Within r²SCAN+rVV10, the band of the C-C stretch of CH bonded to two C and Hf (mixed with the bend of CH bonded to two C and Hf; 2 modes per cell) at the reacting site after the step O-H* + HfCp(NMe2)3 → O-Hf(C5H5)(NMe2)2* + HNMe2 on low-cristobalite SiO2(101) (single-silanol coverage: 4.9 nm⁻²) (1.6 nm² per periodic cell) (remark: the product may have lower forms) is found to have an average interatomic distance in the bonds that stretch of 1.416 Å and a longitudinal Cartesian force constant between the bonded atoms of 29.0 eV/Å². the reactant-side complex (gas-phase protolysis, Rh(OH)2F4 + H2O → Rh(OH)3F3 + HF) (spin-3/2 state) was studied in ωB97X-D3(BJ), where its ΔS(298 K, 1 bar) relative to separated reactants equals -146.1 J/(mol K), its O-O bond length, additional bond between the reaction partners equals 2.12 Å, its MBO of the additional inter-reactant O–O bond equals 0.40, its total Hirshfeld charge of the reactant 1 fragment equals -0.17 e and its net spin population on the first reactant fragment equals 2.68. Within RPBE//rev-vdW-DF2, the reaction Ti(CH3CH(CH3)O)4(g) + 2 Al(N(CH3)2)3(g) → TiAl(s) + AlH(N(CH3)2)2(g) + 4 CH3CHCH2(g) + 4 HCN(g) + 4 CO(g) + 23/2 H2(g) (remark: this method missed its lab check, putting depositions too far uphill) is found to have an electronic energy of reaction of 19.91 eV, a reaction Gibbs energy at 200 °C with all gaseous species at partial pressures of 1 bar of 1.76 eV, a reaction Gibbs energy at 300 °C with all gaseous species at partial pressures of 1 bar of -1.32 eV and a reaction Gibbs energy at 400 °C with all gaseous species at partial pressures of 1 bar of -4.42 eV. One excess Al atom in Cu3Al (Pmmn) (on the Cu sublattice, displacing the host Cu, axes chosen with a < b) was studied in PBEsol + defect scattering theory (remark: not checked against measurements; may not be converged with the cell's size; a host atom left its site as it relaxed; may depend on the cell's size; another form has nearly the same energy), where its isotropic average of the dilute-limit defect resistivity per at.% equals 8.48 μΩ cm per at.%. silicon on the aluminum site near the interface of a-Al2O3 on a-SiO2 (1.7 Å into the amorphous Al2O3 from interface 2, at a site bonded to 4 O, Fermi level at the VBM of amorphous Al2O3, against Si and fcc Al) was studied in DFT-r2SCAN (remark: one site in one model; not checked against measurements), where its defect formation energy in charge state 0 equals 3.13 eV. Within DFT-r2SCAN, an O atom (bonded to 1 In, 1 Ga and 2 Zn; 2.54 Å from the defect) at interstitial H (charge -1; as H on metal; nearest metals Zn at 1.7 Å, Zn at 1.7 Å, Zn at 2.6 Å, Zn at 2.7 Å and Zn at 3.0 Å) in amorphous 2:1:3 indium-gallium-zinc oxide (remark: such values missed their lab check; a learned potential made the glass; usually not the lowest form at this charge; includes a lasting rearrangement of the glass) is found to have a ¹⁷O quadrupolar coupling constant C_Q of -2.73 MHz and a quadrupolar asymmetry parameter ηQ of 0.33. CHC* → C2* + H* on the Sc/Si-terminated ScSi(010) surface (lattice constants c < a < b) was studied in harmonic transition-state theory on r²SCAN+rVV10//rev-vdW-DF2 (remark: the same calculation in rev-vdW-DF2 missed its lab check on barriers), where its log10 kf(200 °C) in s⁻¹ equals 4.8, its log10 kf(300 °C) in s⁻¹ equals 6.2, its log10 kf(400 °C) in s⁻¹ equals 7.2 and its log10(k_rev/s⁻¹) at 300 °C, per site at unit coverages equals 3.6. F grain boundary diffusion along the Σ9 (221)[1-10] symmetric tilt boundary in fcc Rh was studied in DFT-PBEsol (remark: the same calculation in r2SCAN missed its lab check), where its Ea along [1-10], with any defect formation energy included equals 0.48 eV, its Ea along [11-4], with any defect formation energy included equals 2.26 eV, its change in diffusion activation energy from bulk to boundary (direction of lowest activation energy) equals -1.98 eV and its difference between grain-boundary and bulk activation energies plus segregation energy (lowest-barrier direction) equals -3.25 eV. 2H-MoSe2 (P63/mmc) with S on 6.25% of the Se sites (2.0×10²¹ cm⁻³) (bulk layered crystal, periodic array of neutral dopants, at the undoped r2SCAN+rVV10 lattice, no spin-orbit coupling) was studied in TASK on r²SCAN+rVV10 geometries (remark: not checked against measurements), where its doping-induced energy shift of the bottom level of the split CB edge manifold equals -0.066 eV, its spectral weight carried by the lowest level arising from the conduction-band-edge splitting equals 12 %, its doping-induced shift of the second-lowest level of the split conduction band edge equals 0.024 eV and its unfolded spectral weight of the second-lowest component of the split conduction band minimum equals 80 %. The reaction S-H* + WF6 → S-WF5* + HF (first ligand exchange) on mixed SH- and H-terminated Ge(100)-(2×1), one of each on every dimer, SH all on one side of the dimer row (in-plane supercell area 1.28 nm²) was studied in transition-state theory on RPBE//r²SCAN+rVV10 (remark: r2SCAN+rVV10 missed its lab check on barriers), where its log10 of the reaction rate per free site in s⁻¹ from the gas at 1 Torr and 100 °C equals -24.9, its log10 of the reaction rate per free site in s⁻¹ from the gas at 1 Torr and 200 °C equals -19.7, its log10 of the reaction rate per free site in s⁻¹ from the gas at 1 Torr and 300 °C equals -16.2 and its log10 of the reaction rate per free site in s⁻¹ from the gas at 1 Torr and 400 °C equals -13.8. Within r²SCAN+rVV10//rev-vdW-DF2, cyclo[CH2CH2CH2CH2CHCH] adsorbed on Si/Ti-terminated Ti5Si3(0001) (remark: the same calculation in rev-vdW-DF2 missed its lab check on binding energies; run without spin, with rev-vdW-DF2's change with spin added; the program warned about an electronic state) is found to have a Gibbs free energy change on adsorption (harmonic) at 200 °C and 10 Pa of -0.62 eV, a Gibbs free energy change on adsorption (harmonic) at 300 °C and 10 Pa of -0.34 eV and a Gibbs free energy change on adsorption (harmonic) at 400 °C and 10 Pa of -0.06 eV. An In atom (bonded to 7 O; 3.60 Å from the defect) at an O vacancy (charge 0; the missing O was bonded to 1 In and 2 Zn; nearest metals Zn at 1.6 Å, Zn at 1.6 Å, In at 1.8 Å, In at 3.1 Å and In at 3.6 Å) in amorphous In-Zn oxide (In:Zn = 5:1) was studied in LAK on r²SCAN geometries (remark: such values missed their lab check, which had only other elements; a learned potential made the glass), where its ¹¹⁵In quadrupole coupling C_Q (eQV_zz/h) equals -259 MHz. gaseous MnCp(CO)(NH3) (name: ammine(carbonyl)(cyclopentadienyl)manganese) was studied in PBE0-D3(BJ)//ωB97X-D3(BJ) (remark: not checked against measurements; a ground state's spin is unsure), where its first vertical ionization energy equals 5.90 eV, its adiabatic IP equals 5.37 eV and its adiabatic electron affinity (anion is a weakly bound complex of fragments) equals 0.46 eV. the surface step Ru(cyclo[CH2CHCHCHCHCH])* → Ru* + cyclo[CH2CHCHCHCHCH]* on O-precovered Ru(10-15) (11.8 O nm⁻²) (slab cell with a surface area of 1.35 nm²) was studied in r²SCAN+rVV10//rev-vdW-DF2 (remark: the same calculation in rev-vdW-DF2 missed its lab check on clean surfaces' barriers; the layer rearranges into a higher form than its reference, and a lower one may exist; an adsorbed state may be short-lived; the barrier may be too high, as the path starts above the reactants' lowest state; the search may have missed a lower arrangement of the layer; a lower path may have been missed; only an estimate, as no saddle converged), where its reverse Ea relative to isolated adsorbed products equals 1.30 eV. Within ωB97M-V/C-PCM//B3LYP-D4, Ge-H scission by HF2⁻ (aq., Ge(GeH3)(SiH3)2-H cluster for SiGe) (reactants plus 3 explicit H2O, etchant conc. 1 M, direct non-adduct route) (remark: this method missed its lab check; ωB97M-V's barriers for Ge and SiGe are far above those from measured etch rates) is found to have an overall free-energy barrier ΔG‡ (25 °C, largest climb from the reactants or any earlier minimum) of 142.3 kJ/mol and a decadic logarithm of the Eyring–Polanyi rate per bond in s⁻¹ at 25 °C with etchant at 1 mol dm⁻³ of -12.1. Within DFT-r2SCAN, Zr-doped InGaZnO4 (R3m, 4% of Zn sites, 4.9×10²⁰ cm⁻³) (crystal with separate Ga and Zn layers, neutral dopants in a periodic supercell, undoped r2SCAN lattice parameters, without SOC) (remark: the same calculation in HSE06 missed its lab check) is found to have a Fermi level with the valence band maximum set to zero of 2.870 eV, an increase in the optical absorption threshold energy of 1.128 eV, an electron optical mass of 0.416 m_0 and an ωp (unscreened) of 1.80 eV.